| compound | system | functional | remark | zinc 2p3/2 core-electron binding energy shift (ΔCEBE) from the same level in the substrate [eV] |
|---|---|---|---|---|
| bare wurtzite ZnO(10-10) | surface Zn atom (bonded to 3 O, and to Cl of the adsorbate; level with the adsorbate-free surface's top heavy atom; one of 3 alike) beside the adsorbed product of the step SiCl3* → SiCl2* + Cl* (earlier: Si2Cl6 dissociates at its bond to SiCl3; SiCl3 = trichlorosilyl), coverage 0.75 per nm² | PBEsol ΔSCF on r2SCAN+rVV10 geometries | its lab check passed, but had no case like this; the product may have lower forms | 0.25 |